Pt4GeSi3 [Pm] by revPBE -> D(E) averaged from about 0.4 eV below to about 0.4 eV above E_F 0.260 states/eV per atom
orthorhombic iron ditelluride, substitutional Bi on the Te site, 1/16 substitution by SCAN -> D(E) averaged from about 0.4 eV below to about 0.4 eV above E_F 0.245 states/eV per atom
HfWSn2Si4O16 [P-4m2, tetragonal], neutral W-on-Si antisite (site 2 of 3), 24-atom supercell by rev-vdW-DF2 -> D(E) averaged from about 0.4 eV below to about 0.4 eV above E_F 0.219 states/eV per atom
Li3Al2 [R-3m, rhombohedral], substitutional Cd on the Al site, in-plane biaxial strain of +1%, (0001) orientation (pseudocubic {111}), 1-in-14 substitution by r²SCAN+rVV10 -> D(E) averaged from about 0.4 eV below to about 0.4 eV above E_F 0.197 states/eV per atom
LiAlNi4Se8 [I-4m2, tetragonal] by GGA-PBEsol -> D(E) averaged from about 0.4 eV below to about 0.4 eV above E_F 0.609 states/eV per atom
Ta2W3Ge2Si8 [Fmm2, orthorhombic], substitutional Ga on the Ge site, 25% Ga doping by GGA-PBEsol -> D(E) averaged from about 0.4 eV below to about 0.4 eV above E_F 0.261 states/eV per atom
ordered W0.25Mo0.75N [P-6m2, hexagonal], neutral interstitial B, 32-atom supercell by GGA-PBEsol -> D(E) averaged from about 0.4 eV below to about 0.4 eV above E_F 0.435 states/eV per atom
LaPt5 [P6/mmm, hexagonal], neutral interstitial B, 36-atom supercell by r²SCAN -> D(E) averaged from about 0.4 eV below to about 0.4 eV above E_F 0.619 states/eV per atom
ScHf3Al12 [P4mm, tetragonal], neutral Sc-on-Hf antisite (site 2 of 3), 32-atom supercell by GGA-PBE -> D(E) averaged from about 0.4 eV below to about 0.4 eV above E_F 0.285 states/eV per atom
Ti2NbVSi8 [Pmm2, orthorhombic] by revTPSS -> D(E) averaged from about 0.4 eV below to about 0.4 eV above E_F 0.421 states/eV per atom
TiMoS2Se2 [P3m1, trigonal], substitutional Cl on the Se site (site 1 of 4), 1/12 substitution by LDA (remark: doubtful) -> D(E) averaged from about 0.4 eV below to about 0.4 eV above E_F 0.365 states/eV per atom
HfTi5C3N3 [Pm, monoclinic] by GGA-PBE -> D(E) averaged from about 0.4 eV below to about 0.4 eV above E_F 0.318 states/eV per atom
Si2CGe [P3m1, trigonal], substitutional As on the C site, 1/9 substitution by rVV10 -> D(E) averaged from about 0.4 eV below to about 0.4 eV above E_F 0.222 states/eV per atom
NbMo2CN2 [P-6m2, hexagonal], substitutional P on the C site, 1/4 substitution by GGA-PBE -> D(E) averaged from about 0.4 eV below to about 0.4 eV above E_F 0.306 states/eV per atom
fluorite-type platinum dialuminide [Fm-3m, cubic], neutral Al vacancy, 48-atom supercell by rev-vdW-DF2 -> D(E) averaged from about 0.4 eV below to about 0.4 eV above E_F 0.384 states/eV per atom
C11b Cr2Al [I4/mmm], Si substituting for Al, 1 in 9 by LDA -> D(E) averaged from about 0.4 eV below to about 0.4 eV above E_F 0.790 states/eV per atom
TaMoS4 [P-6m2, hexagonal], substitutional vanadium on the Ta site, 1/4 substitution by PBE+D3(BJ) -> D(E) averaged from about 0.4 eV below to about 0.4 eV above E_F 0.315 states/eV per atom, spin polarization ratio near the Fermi energy -7.06 %, net spin magnetic moment per cell 1.539 Bohr magnetons, maximum local spin moment 0.840 Bohr magnetons
Mn3Ir2Al3 [P-6m2, hexagonal], substitutional Zn on the Al site (9-fold site), 8.33% Zn doping by GGA-PBE -> D(E) averaged from about 0.4 eV below to about 0.4 eV above E_F 0.531 states/eV per atom, net spin magnetic moment per cell 41.39 Bohr magnetons, maximum local spin moment 3.471 Bohr magnetons
ζ′-Au5Sn, substitutional Cd on the Sn site, 1/4 substitution by TPSS (remark: doubtful) -> D(E) averaged from about 0.4 eV below to about 0.4 eV above E_F 0.316 states/eV per atom
TiZr5N6 [P-6m2, hexagonal], substitutional Nb on the Zr site (site 2 of 3), 20% Nb doping by r²SCAN -> D(E) averaged from about 0.4 eV below to about 0.4 eV above E_F 0.307 states/eV per atom
HfIr3CoRh2As4 [Pm, monoclinic] by WC -> D(E) averaged from about 0.4 eV below to about 0.4 eV above E_F 0.569 states/eV per atom
gold [I4/mmm, tetragonal], neutral interstitial C, (001)-oriented, in-plane biaxial strain of +1.6%, supercell size 27 atoms by revPBE+D3(BJ) -> D(E) averaged from about 0.4 eV below to about 0.4 eV above E_F 0.320 states/eV per atom
spinel GeFe2O4, neutral Fe vacancy, 28-atom supercell by GGA-PBEsol -> D(E) averaged from about 0.4 eV below to about 0.4 eV above E_F 0.337 states/eV per atom, spin polarization ratio near the Fermi energy -94.30 %, net spin magnetic moment per cell 30 Bohr magnetons, maximum local spin moment 3.753 Bohr magnetons
CaIn2Si2 [P2, monoclinic], substitutional Ge on the Si site (5-fold site), 1/12 substitution by GGA-PBE -> D(E) averaged from about 0.4 eV below to about 0.4 eV above E_F 0.208 states/eV per atom
IrCuAl4 [I422, tetragonal], neutral Ir vacancy, 24-atom supercell by GGA-PBE -> D(E) averaged from about 0.4 eV below to about 0.4 eV above E_F 0.400 states/eV per atom
WTe2 [Pmn21] by PBE+D3(BJ) -> D(E) averaged from about 0.4 eV below to about 0.4 eV above E_F 0.292 states/eV per atom
FeCo4Ni [P3m1, trigonal], biaxially strained by +1% in the (0001) plane by GGA-PBE -> D(E) averaged from about 0.4 eV below to about 0.4 eV above E_F 1.028 states/eV per atom, spin polarization ratio near the Fermi energy -44.70 %, maximum local spin moment 2.370 Bohr magnetons
LiHg [R-3m], neutral Li vacancy, 32-atom cell by GGA-PBEsol -> D(E) averaged from about 0.4 eV below to about 0.4 eV above E_F 0.331 states/eV per atom
Si4CGe3 [R3m, rhombohedral], substitutional Al on the Si site (site 1 of 4), 25% Al doping by MS2 -> D(E) averaged from about 0.4 eV below to about 0.4 eV above E_F 0.171 states/eV per atom
Ta [Im-3m], Mo substituting for Ta, 12.5% Mo by r²SCAN -> D(E) averaged from about 0.4 eV below to about 0.4 eV above E_F 1.149 states/eV per atom
dicobalt boride [I4/mcm, tetragonal], substitutional Cl on the B site, 1/8 substitution by r²SCAN -> D(E) averaged from about 0.4 eV below to about 0.4 eV above E_F 0.770 states/eV per atom, spin polarization ratio near the Fermi energy -56.18 %, net spin magnetic moment per cell 19.81 Bohr magnetons, maximum local spin moment 1.343 Bohr magnetons
SnSi5 [P-3m1, trigonal], substitutional Al on the Si site (site 4 of 5), 1/30 substitution by LDA -> D(E) averaged from about 0.4 eV below to about 0.4 eV above E_F 0.095 states/eV per atom